Within r2SCAN+rVV10, the etch step *CoCl + *Cl → CoCl2(g) (the Co is an adatom, and takes Cl from the terrace) on Co(0001) + 7.1 Cl nm⁻² (terrace) (0.84 nm² cell) is found to have an interatomic Co-Cl distance in the activated complex (bond made by the reaction) of 2.67 Å, a Co–Cl separation at the saddle point (shortest of 3 bonds broken in the reaction) of 2.35 Å, a Co–Cl separation at the saddle point (longest of 3 bonds broken in the reaction) of 2.49 Å and a lower limit of the imaginary vibrational frequency at the transition state of 35 cm⁻¹.